Calculated properties

We ran r2SCAN+rVV10 on SnSeHBr [R3m] and found that its E_f is 0.00 eV/atom.
When NbMn₂Ga [Fm3̄m] (magnetic moments reversed on every other (110) plane) is calculated with HSE06, the magnetic moment per atom is 0.00 μB/atom.
We ran optB88-vdW on WCo₇ [Fm3̄m] (at the lattice parameters of WCu₇) and found that its magnetic moment per atom is 1.03 μB/atom.
When WSi [P2₁3] is calculated with HSE12, the calculated E_gap is 0.00 eV.
We ran SG4 on ZnAl₄As₄S [R3m] and found that its E_f is -0.43 eV/atom.
When Y2GaAlN4 [C2/m] is calculated with PBEsol, the average volume per atom is 11.5 Å³/atom.
We ran PBEsol on FeCo₂B [Pnma] (under biaxial strain of -0.5% in the (100) plane) and found that its average volume per atom is 9.1 Å³/atom.
When Cu₃AsS₄ [P4̄3m] (under biaxial strain of +1% in the (111) plane) is calculated with PBEsol, the average DOS within approximately ±0.2 eV of the Fermi level is 0.330 states/eV per atom, the strain-induced change in total energy is 1.475 meV atom⁻¹ and the mean in-plane stress σ∥ (positive = tensile) is 1.374 GPa.